First-principles data

With DFT-r2SCAN, we obtain for monoclinic La₆Pt₃Ge (space group P2₁/m, no. 11) an electrons per atom (filled shells, La 5d) of 2.1, a band centre from the Fermi level (filled shells, La 5d) of -2.17 eV, an electrons per atom (filled shells, La 4f) of 0.2, a band centre from the Fermi level (filled shells, La 4f) of -2.25 eV, an electrons per atom (filled shells, Pt 5d) of 8.9 and a band centre from the Fermi level (filled shells, Pt 5d) of -3.82 eV.

Calculations on orthorhombic La₃Pd₃Al (space group Cmcm, no. 63) with DFT-r2SCAN yield an electrons per atom (filled shells, La 5d) of 2.1, a band centre from the Fermi level (filled shells, La 5d) of -1.98 eV, an electrons per atom (filled shells, La 4f) of 0.2, a band centre from the Fermi level (filled shells, La 4f) of -2.00 eV, an electrons per atom (filled shells, Pd 4d) of 9.2 and a band centre from the Fermi level (filled shells, Pd 4d) of -3.41 eV.

With DFT-r2SCAN, we obtain for ZrIrGa (space group P-62m) an electrons per atom (filled shells, Zr 4d) of 2.9, a band centre from the Fermi level (filled shells, Zr 4d) of -2.78 eV, an electrons per atom (filled shells, Ir 5d) of 8.0, a band centre from the Fermi level (filled shells, Ir 5d) of -3.11 eV, an electrons per atom (filled shells, Ga 4s) of 1.1 and a band centre from the Fermi level (filled shells, Ga 4s) of -7.12 eV.

Calculations on cubic BaSrAuBi (space group F4̄3m, no. 216) with r2SCAN+rVV10 yield an electrons per atom (filled shells, Bi 6p) of 4.8 and a band centre from the valence band top (filled shells, Bi 6p) of -1.36 eV.